Calculated properties

N2NbTi (space group I4_1/amd), (001) facet, 6.4 Å thin film | DFT (PBEsol) | density of states within about 0.2 eV of the Fermi level: 0.504 states/eV per atom
PVZr (space group Pnma), (001) facet, 11.7 Å thin film | DFT-LDA | density of states within about 0.2 eV of the Fermi level: 0.746 states/eV per atom
B31 NiSi, (001) facet, 5.5 Å thin film | DFT (PBEsol) | density of states within about 0.2 eV of the Fermi level: 0.579 states/eV per atom
Li2AgGe (space group Fm-3m), (110) surface, 8.7 Å film | rev-vdW-DF2 | density of states within about 0.2 eV of the Fermi level: 0.381 states/eV per atom
MoW3 (space group R-3m) | DFT (PBEsol) | density of states within about 0.2 eV of the Fermi level: 0.498 states/eV per atom | mean Fermi velocity: 7.559 10⁵ m/s
β-AlLi, (110) facet, 6.7 Å thin film | DFT (PBE) (remark: doubtful) | density of states within about 0.2 eV of the Fermi level: 0.258 states/eV per atom
Co6Ge6Zr (space group P6/mmm), (10-11) facet, 11.5 Å thin film | DFT (r2SCAN) | density of states within about 0.2 eV of the Fermi level: 0.597 states/eV per atom
Li2AgP (space group P63/mmc), (0001) surface, 3.8 Å film | PW91 | density of states within about 0.2 eV of the Fermi level: 0.051 states/eV per atom
In3Ni2, slab model of the (0001) surface, approximately 10 Å thick, with Ga on the outermost In sites | DFT (PBEsol) | density of states within about 0.2 eV of the Fermi level: 0.410 states/eV per atom
WMo2 (space group Fmmm), (010) surface, 11.1 Å film | DFT (PBEsol) | density of states within about 0.2 eV of the Fermi level: 0.778 states/eV per atom
Co2NiSi6 (space group P-3m1), (11-20) facet, 3.8 Å thin film | DFT (PBEsol) | density of states within about 0.2 eV of the Fermi level: 0.486 states/eV per atom
MoSi4W (space group C2/m) | DFT-LDA | density of states within about 0.2 eV of the Fermi level: 0.084 states/eV per atom | shear modulus (Hill average): 197.3 GPa | Young's modulus (Hill average): 460.8 GPa